## β-gallium(III) oxide, Li<sub>i</sub>–Ca<sub>Ga</sub> pair, charge-state-specific ground-state geometry
HSE06 results
remark: not checked against measurements
hydrostatic strain-induced shift in formation energy for charge state q = 0 at ΔV/V = -1.5%: 315 meV
hydrostatic strain-induced shift in formation energy for charge state q = 0 at ΔV/V = +1.5%: -307 meV
formation energy at -2% (001) biaxial strain relative to the unstrained crystal, q = 0: 791 meV
formation energy at +2% (001) biaxial strain relative to the unstrained crystal, q = 0: -762 meV
formation energy change ΔE<sub>form</sub> of the defect in charge state 0 (uniaxial stress ∥ [100], -1% strain): 154 meV
formation energy change ΔE<sub>form</sub> of the defect in charge state 0 (uniaxial stress ∥ [100], +1% strain): -155 meV

## 4H-silicon carbide, S<sub>C</sub>–As<sub>Si</sub> pair, charge-state-specific ground-state geometry
HSE06 results
remark: the pair may not be bound; not checked against measurements
formation enthalpy change ΔH<sub>f</sub> of the defect (q = +2, E<sub>F</sub> = E<sub>VBM</sub>) at -1.5% hydrostatic volumetric strain: 290 meV
formation enthalpy change ΔH<sub>f</sub> of the defect (q = +2, E<sub>F</sub> = E<sub>VBM</sub>) at +1.5% hydrostatic volumetric strain: -284 meV
strain-induced shift in formation energy under -2% in-plane biaxial strain on (001), q = +2, E<sub>F</sub> = E<sub>VBM</sub>: 825 meV
strain-induced shift in formation energy under +2% in-plane biaxial strain on (001), q = +2, E<sub>F</sub> = E<sub>VBM</sub>: -463 meV
formation enthalpy change of the defect in charge state +2 with uniaxial loading along [100] to -1% strain, preferred orientation, Fermi energy at the valence-band edge: 264 meV
formation enthalpy change of the defect in charge state +2 with uniaxial loading along [100] to +1% strain, preferred orientation, Fermi energy at the valence-band edge: -58 meV

## diamond cubic silicon, Se<sub>Si</sub>–Au<sub>Si</sub> pair, charge-state-specific ground-state geometry
HSE06 results
formation enthalpy change ΔH<sub>f</sub> of the defect (q = -1, E<sub>F</sub> = E<sub>VBM</sub>) at -1.5% hydrostatic volumetric strain: 72 meV
formation enthalpy change ΔH<sub>f</sub> of the defect (q = -1, E<sub>F</sub> = E<sub>VBM</sub>) at +1.5% hydrostatic volumetric strain: -73 meV
formation enthalpy change of the defect in charge state -1 with uniaxial loading along [110] to -1% strain, preferred orientation, Fermi energy at the valence-band edge: -54 meV
formation enthalpy change of the defect in charge state -1 with uniaxial loading along [110] to +1% strain, preferred orientation, Fermi energy at the valence-band edge: -75 meV

## cubic indium(III) phosphide (F-43m), Mn<sub>In</sub> defect, charge-state-specific ground-state geometry
HSE06 results
hydrostatic strain-induced shift in formation energy for charge state q = 0 at ΔV/V = -1.5%: -48 meV
hydrostatic strain-induced shift in formation energy for charge state q = 0 at ΔV/V = +1.5%: 43 meV
E<sub>f</sub>(ε) − E<sub>f</sub>(0) for charge state q = 0, biaxial strain ε = -2% in the (001) plane, most favorable orientation: -136 meV
E<sub>f</sub>(ε) − E<sub>f</sub>(0) for charge state q = 0, biaxial strain ε = +2% in the (001) plane, most favorable orientation: -48 meV
strain-induced shift in formation energy for the lowest-energy defect orientation, uniaxial stress along [110], -1% strain, q = 0: -61 meV
strain-induced shift in formation energy for the lowest-energy defect orientation, uniaxial stress along [110], +1% strain, q = 0: -10 meV